- Cu2NiMn in I-4m2, no. 119: r²SCAN density 8.475 g/cm³, mean distance to the nearest neighbour 2.548 Å, lattice constant a 3.634 Å, lattice constant c 7.143 Å, mean distance from the Mn site to its 12 nearest neighbours 2.555 Å
- CoCu5 in P4/mmm: HSE06 (remark: doubtful: the result may have an error that comes from the set-up or the analysis) lowest optical phonon at the zone centre (negative if imaginary) -131.9 cm⁻¹
- CaMgO2 in R3m, no. 160, at 4 GPa: AM05 volume 14 Å³/atom
- SrH2SeS in P3m1, no. 156: r2SCAN+D3(BJ) highest zone-centre vibration of the computed cell 2670 cm⁻¹, energy of mixing from SrH2S2 and SrH2Se2 in the P-3m1 structure 1.169 meV/atom
- Mo2W in P-1, no. 2, -1.5% biaxial strain in the (010) plane: r²SCAN lowest optical phonon at the zone centre (negative if imaginary) 126.2 cm⁻¹
- AuBrCl in P21/m, no. 11: vdW-DF-cx volume 27 Å³/atom
- TaTiHf2Nb2Si4 in P2/m: r²SCAN density 9.001 g/cm³, mean distance to the nearest neighbour 2.548 Å, lattice constant a 6.745 Å, lattice constant b 3.576 Å, lattice constant c 6.761 Å, β of the conventional cell 90.62 °
- SnAgMg in F-43m, no. 216: PET-OMat-S (machine-learned potential) bulk modulus 53 GPa
- SnGeSi in P-3m1, no. 164: HSE06 formation energy 0.1 eV/atom
- FeNaI4 in I-4, no. 82: r²SCAN (remark: not the ground state) volume 46 Å³/atom
- GaAg2BSSe3 in P1, no. 1: PET-OMat-S (machine-learned potential) volume 22 Å³/atom
- Mg2CaP2 in P-3m1, no. 164, -2.4% uniaxial strain along [0001]: PET-OMat-S (machine-learned potential) (remark: without LO-TO splitting) highest zone-center phonon frequency 315 cm-1